Simulation summary

hybrid DFT (HSE06) predicts that O_i near the a-SiO2/a-InGaZnO4 interface (2.9 Å into the amorphous InGaZnO4 from interface 2, bonded to 2 O + 1 Zn at charge +2, bonded to 1 In + 1 Si + 2 Zn at charge -2) (remark: one site in one model; the glass itself may hold the carrier; its depth differs with its charge; this method missed its lab check; includes rebonding) has a ΔQ (+2/+1) of 8.5 amu^½ Å.

r²SCAN+rVV10 gives a Ga2S3 monolayer (α-In2Se3 prototype) (at +1% biaxial strain, in a form that is polar, but stacked as AbBaC, on the polar form's lattice) (remark: not checked against measurements) an E − E_polar of 4.54 meV per 5-atom cell.

r²SCAN + SOC + Boltzmann transport with a constant relaxation time predicts that BiNi2Y5 (space group I4/mcm) (r2SCAN structure) (remark: the same calculation in r2SCAN missed its lab check on Hall coefficients for a constant mean free path) has a weak-field ordinary Hall coefficient at 295 K with the magnetic field along the a axis of 8.81 ×10⁻¹⁰ m³/C, a low-field ordinary Hall coefficient R_H at 295 K for B ∥ c of -8.68 ×10⁻¹⁰ m³/C and a direction-averaged ordinary low-field Hall coefficient R_H at 295 K (negative for electrons) of 2.98 ×10⁻¹⁰ m³/C.

r²SCAN ΔSCF gives an O atom (neighbours In at 2.15 Å (which has 5 O), In at 2.16 Å (4 O), In at 2.23 Å (5 O), In at 2.30 Å (7 O); 2.69 Å from the defect) at an O vacancy holding two H (charge 0; as two H on metals; the missing O was bonded to 4 In; nearest metals In at 2.1 Å, In at 2.4 Å, In at 2.7 Å, In at 2.8 Å and In at 3.5 Å) in In2O3 in the amorphous phase (remark: not checked against measurements; a learned potential made the glass; includes a lasting rearrangement of the glass) an O 1s binding energy relative to the average for oxygen in the defect-free film of 0.25 eV.

DFT (r2SCAN) gives a Zn atom (bonded to 4 O; to 5 O without the defect; 2.56 Å from the defect) at an O vacancy (charge +2; the missing O was bonded to 1 Ga and 3 Zn; nearest metals Zn at 2.2 Å, Zn at 2.4 Å, Ga at 2.4 Å, Zn at 2.6 Å and Ga at 3.1 Å) in In-Ga-Zn oxide (amorphous, 1:1:4 metal atomic ratio) (remark: such values missed their lab check; a learned potential made the glass) a zinc-67 quadrupolar coupling C_Q of 27.4 MHz and an EFG tensor asymmetry of 0.53.

r²SCAN-D4/SMD//B3LYP-D4 with no outer waters predicts that the reaction [Ga(H2O)6]³⁺ + CH3S⁻ ⇌ [Ga(CH3S)(H2O)5]²⁺ + H2O in aqueous solution (ligand, in any protonation state: methanethiolate) (remark: the same calculation in ωB97M-V/SMD missed its lab check; the method's mean absolute error on like measurements is 8.8 log units) has a common logarithm of the equilibrium binding constant at 25 °C of 22.0.

BEEF-vdW on rescaled rev-vdW-DF2 geometries gives a single O impurity on a subsurface Ni site 3.4 Å deep in ferromagnetic Ni(100) (O relaxes off the site) (remark: the same calculation in rev-vdW-DF2 missed its lab check on pure metals) a reaction energy for replacing one Ni with O, consuming H2O(g) and forming H2(g) and ferromagnetic Ni(s) of 3.04 eV and a segregation energy relative to the equivalent site 5.2 Å below the surface (negative if this site is favored) of 0.01 eV.

DFT (r2SCAN) predicts that an O atom (neighbours Ga at 1.85 Å (which has 4 O), Ga at 1.86 Å (4 O), Zn at 1.90 Å (3 O); 2.54 Å from the defect) at interstitial H (charge 0; as H on metal; nearest metals Zn at 1.7 Å, In at 2.6 Å, In at 2.8 Å, In at 3.0 Å and Ga at 3.2 Å) in reduced-density amorphous InGaZnO4 (ρ = 4.75 g cm⁻³) (remark: a learned potential made the glass; the structure isn't a minimum in HSE06; this form is never the stable one in HSE06) has an isotropic ¹⁷O hyperfine constant a_iso of -18.9 MHz, a principal value of A(¹⁷O) with the smallest magnitude of -1.6 MHz, a principal ¹⁷O hyperfine coupling constant of intermediate magnitude of -1.9 MHz and a largest-magnitude principal component of the oxygen-17 hyperfine interaction of -53.3 MHz.

DFT-LDA gives wz-AlN with Sc on 41.7% of all cation sites, ordered into alternate cation layers along c (stress-free, Al28Sc20N48 cell, uniform polarization reversal through the layered hexagonal structure) (remark: not checked against measurements) an energy barrier for polarization reversal of 42.7 meV per formula unit and a relative energy of the reversed state (initial state = 0, dopants not redistributed) of 0.0 meV per formula unit.

LAK + Boltzmann transport with a constant relaxation time predicts that CsCl-type PdCa (space group Pm-3m) (r2SCAN structure) (remark: the same calculation in r2SCAN missed its lab check on Hall coefficients for a constant mean free path) has an ordinary low-field Hall coefficient R_H at 295 K (negative for electrons) of -3.83 ×10⁻¹⁰ m³/C.

hybrid DFT (HSE06) predicts that Cd on the W site in tungstenite (tungsten disulfide) (space group P63/mmc) has a no-phonon line energy for hole trapping by the defect in charge state -2 of 1.11 eV, a reorganisation energy λ for hole capture by a centre of charge -2 of 0.05 eV, a peak emission energy E_em for hole capture at charge -2 (if radiative) of 1.06 eV and an emission linewidth at room temperature for hole capture by the -2 charge state of 0.12 eV.

DFT (r2SCAN) gives an O atom (bonded to 2 In and 2 Zn; 2.49 Å from the defect) at an O vacancy holding one H (charge -1; as H on metal; the missing O was bonded to 3 In and 1 Zn; nearest metals In at 1.9 Å, In at 2.2 Å, In at 2.2 Å, In at 2.4 Å and Zn at 2.9 Å) in amorphous In-Ga-Zn oxide (In:Ga:Zn = 4:2:3) (remark: such values missed their lab check; a learned potential made the glass; it may ionize in a larger cell; metals trap two of the electrons, and in HSE06 such forms are almost never as stable as charge +1; the sign means little, as η is near 1) a ¹⁷O quadrupole coupling C_Q (eQV_zz/h) of 2.88 MHz and an EFG tensor asymmetry of 0.96.

LC-ωPBE-D3(BJ)/SMD//B3LYP-D4 predicts that the aqueous cleavage of the Si-O bond of Si(OSiH3)2(OCH3)-OSiH3 (a cluster model of SiO2) by water (3 further explicit waters, in pure water, associative path) (remark: this method missed its lab check; the change with temperature is unreliable) has a log10 of the Eyring rate constant per bond (s⁻¹) in pure water at 80 °C of -1.3 and a log10 of the Eyring rate constant per bond (s⁻¹) in pure water at 160 °C of -0.6.

LAK gives Sr2Bi3 (space group Pnna) (r2SCAN structure, axes c < b < a) (remark: without dispersion, so weakly bound layers or chains may lie too far apart) a ballistic conductance per unit area across the (111) plane of 0.191 ×10¹⁵ S/m².

binary-encounter-Bethe (BEB) theory on Hartree-Fock orbitals with an ωB97M-V threshold gives gaseous SiMe2(OSiH3) (name: dimethyl(siloxo)silicon) (remark: not checked against measurements) an electron-impact total ionization cross section (TICS) at 8 eV of 0.134 Å², an electron-impact total ionization cross section (TICS) at 10 eV of 0.492 Å², an electron-impact total ionization cross section (TICS) at 12 eV of 0.822 Å², an electron-impact total ionization cross section (TICS) at 15 eV of 1.92 Å², an electron-impact total ionization cross section (TICS) at 20 eV of 5.16 Å² and an electron-impact total ionization cross section (TICS) at 30 eV of 9.86 Å².

ωB97M-V/SMD//B3LYP-D4 predicts that the fourth transition state in the aqueous cleavage of the Si-N bond of Si(NH2)(OH)2-NHSiH3 (a cluster model of silicon nitride) by water (3 further explicit waters, in pure water, associative path; at this point: Si-N breaks) has a Wiberg bond index (WBI) for the Si-N bond to the departing group of 0.23, a partial charge on the central Si from IAO population analysis of 1.82 e and a leaving N atom charge (IAO) of -0.97 e.

HSE06-D3(BJ)//r²SCAN+rVV10 gives the reaction SiHCl3(g) → SiHCl2* + Cl* (dissociative adsorption; SiHCl2 goes to the C atom and Cl to the Si atom) at the two atoms of one dimer (bare Si and bare C) on otherwise H-saturated Si(001)(2×1) (2.36 nm² cell) (remark: r2SCAN+rVV10 missed its lab check on barriers) an activation energy from the adsorbed state of 0.14 eV, an E_TS relative to separated reactants of -0.42 eV, an activation energy of the reverse reaction of 2.41 eV and an effective energy barrier (largest climb from any state to any later state on the path) of 0.14 eV.

a collision-limit estimate on PBE0-D3(BJ) gives the gas-phase reaction Si(OH)4 → Si(OH)3 + OH (remark: not checked against measurements) a log10 of the upper limit to the high-pressure-limit rate constant (s⁻¹) at 200 °C of -41.7, a log10 of the upper limit to the high-pressure-limit rate constant (s⁻¹) at 300 °C of -31.1 and a log10 of the upper limit to the high-pressure-limit rate constant (s⁻¹) at 400 °C of -23.7.

PBEsol ΔSCF on r²SCAN geometries predicts that As on the O site in alpha-quartz silica (charge +1, atom: Si with 3 O at 1.60 to 1.62 Å and 1 As at 2.34 Å, 2.3 Å from the defect) (remark: such values missed their lab check; the ground state's spin is unsure; the frozen core may make Si's shifts 10 to 20% too large) has a ΔE_B(Si 2p) relative to the perfect crystal of 0.35 eV.

transition-state theory on PBEsol with r²SCAN+rVV10's prefactor gives a single adsorbed Cu atom on Cu(100) surface-alloyed with Ga to 25% of the top layer (remark: not checked against measurements; the added element's arrangement is assumed; the prefactor is assumed, and may be tenfold off) a surface exchange rate per path for the adatom at 25 °C of 1300 s⁻¹, a surface exchange rate per path for the adatom at 100 °C of 100000 s⁻¹, a surface exchange rate per path for the adatom at 250 °C of 1.5e+07 s⁻¹ and a surface exchange rate per path for the adatom at 400 °C of 2.4e+08 s⁻¹.

PBEsol on rescaled r²SCAN geometries predicts that a free-standing 1 nm diameter [110] nanowire of CoSi (space group P213) (46 atoms per repeat, as Co23Si23) (remark: this method missed its lab check on elements' work functions) has a work function Φ of 4.67 eV.

RPBE//rev-vdW-DF2 predicts that the elementary step cyclo[CH(CH2CH3)CH2CH2CH2CH2]_ads → cyclo[C(CH2CH3)CH2CH2CH2CH2]_ads + H_ads at the Si-terminated CoSi2(111) surface (remark: not checked against measurements) has a reaction energy with each species adsorbed separately of 0.49 eV.

RPBE//rev-vdW-DF2 predicts that the Ru(10-15) surface reaction cyclo[C(CCH)CCHCHCHCH](ad) → cyclo[CCCHCHCHCH](ad) + CHC(ad) has a forward activation barrier from the adsorbed reactant of 1.30 eV.

r²SCAN-D4//ωB97X-D3(BJ) gives the gas-phase dissociative ionization e⁻ + Sn(OMe)4 → Sn(OMe)3⁺ + OCH3 + 2 e⁻ (remark: not checked against measurements) a thermochemical threshold E_th(0 K) of 10.42 eV.